With DFT-LDA, we obtain for K3TaTe4 in I-43m a ΔH<sub>f</sub> of -0.73 eV atom⁻¹.

Calculations on orthorhombic ordered HgS<sub>0.4</sub>Te<sub>0.6</sub> in Imm2, orthorhombic with GGA-PBEsol yield a ΔH<sub>f</sub> of -0.15 eV atom⁻¹.